[r2SCAN meta-GGA] Fe9BeAl17 in I4mm, no. 107: density = 4.68 g/cm³, energy above competing phases = 73 meV/atom, cohesive energy = 4.14 eV/atom, states at Fermi level = 0.20 per eV per atom